Calculated properties

BaCuGe3 (I4mm, No. 107) was studied in r²SCAN, where its formation energy equals -0.37 eV/atom. InGa4P2Bi3 (R3m, No. 160) was studied in PET-MAD-S 1.6 (machine-learned potential), where its formation energy equals -0.12 eV/atom. Within LDA, Ga4PAs2Sb (P-4m2) is found to have a formation energy of -0.27 eV/atom. Within LAK, MgAgNiAl (F-43m, No. 216) is found to have a formation energy of -0.12 eV/atom.